Computed values

| Formula | Symmetry | Method | Result |
|---|---|---|---|
| LaFeSb2 | P4/nmm | DFT-PBE | maximum atomic magnetic moment μ_max 2.40 Bohr magnetons; volume magnetization μ0M 0.00 T; absolute spin polarisation at the Fermi level 0.0 %; energy change from FM to the most stable non-FM ordering -36 meV per magnetic atom |
| potassium lanthanum technetium oxide (KLaTc2O6) | R-3 | r²SCAN+rVV10 | maximum atomic magnetic moment μ_max 1.53 Bohr magnetons; volume magnetization μ0M 0.00 T |